DFT results

[transition-state theory with Eckart tunneling on ωB97M-V//ωB97X-D3(BJ) (ωB97X-V for some structures)] gas-phase reaction MoOF4 + SiF(OSiH3)3 → Mo(OSi(OSiH3)3)F5, second reactant: a molecular model of a fluoride; surface modeled: silica (remark: not checked against measurements): log10 of the rate constant in cm³ molecule⁻¹ s⁻¹ (100 °C, high-pressure limit) = -33.1, log10 of the rate constant in cm³ molecule⁻¹ s⁻¹ (200 °C, high-pressure limit) = -29.4, log10 of the rate constant in cm³ molecule⁻¹ s⁻¹ (300 °C, high-pressure limit) = -27.0, log10 of the rate constant in cm³ molecule⁻¹ s⁻¹ (400 °C, high-pressure limit) = -25.3
[r2SCAN+rVV10] rutile-type TiO2 with 1 Be and 2 Ta substituted on the Ti sublattice per 16-formula-unit cell, lowest-energy configuration in the search, zero-stress geometry, symmetry Cm (remark: not checked against measurements; the rutile cell is partly reconstructed; the rutile cell can't hold a distortion that may lower it): share of O in the valence band edge = 0.97, share of Ti in the conduction band edge = 0.95, share of O in the conduction band edge = 0.05
[LAK on r2SCAN geometries] non-crystalline In–Ga–Zn oxide with [In]:[Ga]:[Zn] = 5:1:6, Zn atom (bonded to 4 O; 2.84 Å from the defect) at interstitial H (charge -1; as a hydroxyl; nearest metals In at 2.6 Å, In at 2.7 Å, In at 2.7 Å, Zn at 2.8 Å and Ga at 2.9 Å) (remark: such values missed their lab check; a learned potential made the glass; metals trap two of the electrons, and in HSE06 such forms are almost never as stable as charge +1; includes a lasting rearrangement of the glass; the sign means little, as η is near 1): quadrupole coupling C_Q of ⁶⁷Zn = -17.9 MHz
[HSE06 on r2SCAN+rVV10 geometries] Zn-V co-doped wurtzite AlN with 8.33% Zn and 4.17% V on the cation sites, zero external stress, random alloy modelled by one Al42Zn4V2N48 SQS (remark: this method missed its lab check): calculated band gap (counting any defect levels) = 2.75 eV